According to HSE06 hybrid DFT, gamma-In$_2$S$_3$ has a calculated band gap of 1.61 eV. When In2S3 (γ, P-3m1) is measured, the optical gap is 1.88 eV (300 K, As-doped, absorption).
According to PET-MAD-S 1.6 (machine-learned potential), CsLi2SbBr6 in R-3 has a lowest optical phonon at the zone centre (negative if imaginary) of 29.92 cm⁻¹.
According to rVV10, orthorhombic TaMo$_2$VS$_8$ in Pmm2 has a volume of 18.7 Å³/atom.
At the HSE06 hybrid DFT level, Y2CrN in R-3m (+3% biaxial strain in the (0001) plane) (remark: without LO-TO splitting) shows a top optical phonon of 326 cm-1.
At the MACE-MPA-0+D3(BJ) (machine-learned potential) level, barium calcium tin oxide (BaCaSn₃O₈) in #8 shows a shear modulus (Hill average) of 39.12 GPa, a Young's modulus (Hill average) of 104.2 GPa, a Poisson's ratio (Hill average) of 0.332, a longitudinal speed of sound in a polycrystal of 5.304 km/s, a transverse speed of sound in a polycrystal of 2.657 km/s and an elastic Debye temperature of 357.8 K.
At the DSH+SOC level, CuC2NH2Br in P-1 (-1.2% biaxial strain in the (010) plane) shows a calculated band gap of 3.43 eV.
At the HISS level, cubic GaRhRuSc in F-43m shows a density of states within about 0.2 eV of the Fermi level of 0.383 states/eV per atom, a mean Fermi velocity of 7.130 10⁵ m/s, a shear modulus (Hill average) of 91.77 GPa, a Young's modulus (Hill average) of 237.7 GPa, an elastic constant C11 of 325.4 GPa and an elastic constant C12 of 127.3 GPa.
At the HSE06 hybrid DFT level, ScAg3As2O8 in C2/m (+3% uniaxial strain along [010], other dimensions held) shows a calculated band gap of 2.67 eV.
At the DFT-LDA level, orthorhombic MgZrSc$_2$ in Pmmm shows a volume of 21.9 Å³/atom.
According to r2SCAN+rVV10, HfTiSe2Te2 in P3m1 (-2% biaxial strain in the (0001) plane) has a lattice constant a of 3.692 Å, a lattice constant c of 13.12 Å, a density of 6.856 g/cm³, a mean distance to the nearest neighbour of 2.666 Å, a shortest distance from Te to its first shell of neighbours of 2.791 Å and a longest distance from Te to its first shell of neighbours of 2.862 Å.
According to r2SCAN meta-GGA, TiRu2 in Fd-3m (on the lattice of TiCo2) has a lowest optical phonon at the zone centre (negative if imaginary) of -139.9 cm⁻¹.
According to optB88-vdW, monoclinic ZnHgCdMg$_2$Se$_5$ in Cm has a mean electron mass of 0.11 m_e.
At the M06-SX level, hexagonal Zn$_2$Na$_2$PAs in P-6m2 shows a calculated band gap of 1.71 eV.
According to PET-OMat-S (machine-learned potential), monoclinic Pt$_2$RbKCs$_2$C$_4$ in Cm has a bulk modulus of 36 GPa.
According to MACE-MPA-0 (machine-learned potential), YBiO3 in R3c has an energy of formation of -2.52 eV/atom.
According to MS-B86bl, cubic AgTeF$_6$ in Fm-3m (ε$_{biax}$ = +2.4% in the (111) plane) has a density of states within about 0.2 eV of the Fermi level of 0.192 states/eV per atom, an energy relative to the unstrained cell of 1.237 meV/atom and a mean in-plane stress, positive in tension of 0.527 GPa.